Calculated properties

[LAK on r2SCAN geometries] non-crystalline In–Ga–Zn oxide with [In]:[Ga]:[Zn] = 1:3:6, Zn atom (bonded to 4 O at 1.98 to 2.03 Å), defect-free, quenched sample 8 (remark: such values missed their lab check; a learned potential made the glass): QCC C_Q for Zn-67 = -15.3 MHz
[HSE06 on r2SCAN geometries] a-InZnO (In:Zn = 1:2), Zn atom (bonded to 4 O; 3.30 Å from the defect) at an O vacancy holding two H (charge +2; as one H on metal and a hydroxyl; the missing O was bonded to 1 In and 3 Zn; nearest metals Zn at 1.9 Å, Zn at 2.0 Å, In at 2.2 Å, Zn at 2.2 Å and Zn at 2.8 Å) (remark: such values missed their lab check; a learned potential made the glass): QCC C_Q for Zn-67 = 20.9 MHz